{"compound": "Ge1 Pt2", "space_group": "P31m, trigonal", "system": "point defect Sb_Pt (10-fold site), 1-in-18 replacement", "method": "PET-OMat-S (machine-learned potential)", "substitution energy [eV]": 0.90}
{"compound": "Pd3 S1", "space_group": "Cmcm, orthorhombic", "system": "point defect Bi_Pd (9-fold site), 1-in-24 replacement", "method": "r²SCAN", "substitution energy [eV]": 0.97}
{"compound": "CoPd3Si4", "space_group": "Pm", "system": "As substituting for Si (site 4 of 4), 1 in 16", "method": "HSE06", "remark": "doubtful: it includes the strain energy of another functional's geometry", "substitution energy [eV]": 0.61}
{"compound": "cubic BaZrO3", "system": "point defect Pd_Zr, 1-in-8 replacement", "method": "GGA-PBEsol", "substitution energy [eV]": 9.26}
{"compound": "Au4 Cu3 Zn1", "space_group": "C2/m, monoclinic", "system": "point defect Pd_Cu (next to 8 Au and 4 Zn), 1-in-12 replacement", "method": "r²SCAN", "substitution energy [eV]": -0.40}
{"compound": "TaSi2", "space_group": "P3112", "system": "Na substituting for Si, 1 in 18", "method": "HSE06", "remark": "doubtful: it includes the strain energy of another functional's geometry", "substitution energy [eV]": 3.35}
{"compound": "2H-ScCuO2", "space_group": "P63/mmc", "system": "Gd substituting for Sc, 1 in 8", "method": "HSE06", "substitution energy [eV]": 1.08}
{"compound": "In1 N3 Zr4", "space_group": "P6_3/mmc, hexagonal", "system": "point defect C_N (site 2 of 2), 1-in-18 replacement", "method": "GGA-PBEsol", "substitution energy [eV]": 1.61}
{"compound": "ε-TiO", "system": "point defect Pb_Ti (3-fold site), 1-in-18 replacement", "method": "r2SCAN+SOC", "remark": "doubtful: it includes the strain energy of another functional's geometry", "substitution energy [eV]": 5.15}
{"compound": "C4 Si1 Ti2 W1", "space_group": "P3m1, trigonal", "system": "point defect Cr_W, 1-in-4 replacement", "method": "r2SCAN+rVV10", "substitution energy [eV]": -0.79}
{"compound": "As2 In6 P1 Sb3", "space_group": "P3m1, trigonal", "system": "point defect C_P, 1-in-4 replacement", "method": "HSE06", "remark": "doubtful: it includes the strain energy of another functional's geometry", "substitution energy [eV]": 3.85}
{"compound": "BaCu2P2", "space_group": "Cmme", "system": "Te substituting for P (4-fold site), 1 in 12", "method": "GGA-PBEsol", "remark": "doubtful: it relaxed to a cell whose proportions differ from the given one's by over 8%", "substitution energy [eV]": 0.47}